formula & symmetry & case & method & total energy with respect to the Amm2-ordered phase [meV atom⁻¹] \\
\hline
ScPb$_2$TaO$_6$ & Pmm2 & 67% unlike-species pairs, Pmm2 ordering & GGA-PBEsol & -1.896 \\
ordered Sr$_{0.5}$Ba$_{0.5}$ZrO$_3$ & Fm-3m & - & r²SCAN & 3.645 \\